compound & space group & theory & result \\
\hline
Tl2TiF6 & Fm-3m & PBEsol, harmonic & PBEsol frequency of the lowest zone-center optical mode (imaginary given as negative) -28 cm-1; highest Γ-point phonon frequency without LO-TO splitting (PBEsol) 583 cm-1; lowest cell-doubling zone-boundary phonon frequency from PBEsol (imaginary frequencies given as negative) -14 cm-1; most negative phonon frequency (PBEsol, 0 if no imaginary modes) -28 cm-1; maximum phonon frequency (PBEsol) 616 cm-1 \\
TlB6 & Pm-3m & r2SCAN & heat of formation 0.25 eV/atom \\
rhombohedral AuBa$_{2}$N & #166 & HSE06 & theoretical smallest direct band-gap energy E$_{g}$,dir 1.15 eV \\
monoclinic C$_{2}$F$_{3}$KO$_{3}$ & #8 & PBE0 & heat of formation -1.81 eV/atom \\